Computed values

Task: estimate the TASK result for BaMnWO6 (P312).
Answer: total magnetic moment per atom 0.33 μB/atom

Task: estimate the hybrid DFT (HSE06) result for a (100) film of Co₃Ga (~7 Å thick, outermost Ga replaced by Al).
Answer: calculated band gap 0.00 eV

Q: What does DFT (r2SCAN) give for a neutral vacancy on the C sublattice (site 1 of 4) in orthorhombic SnSi₅C₆ (Pmm2) (supercell of 72 atoms)?
A: The average nearest-neighbor outward relaxation at the defect site is -0.032 angstrom and the maximum host-atom displacement Δr_max is 0.211 angstrom.

Q: What does DFT (LDA) give for Sb at the Bi position (site 2 of 2) in rhombohedral Ge₂Bi₂Te₅ (R3m) (on 1 of 8 sublattice sites)?
A: The ΔE_sub is 0.17 eV.